Simulation summary

crystal & symmetry & method & mixing enthalpy with respect to R3c LiTaO$_{3}$ and R3c LiNbO$_{3}$ [meV atom⁻¹] \\
\hline
Li$_{2}$TaNbO$_{6}$ & R3, no. 146 & MACE-MPA-0 (machine-learned potential) & -5.428 \\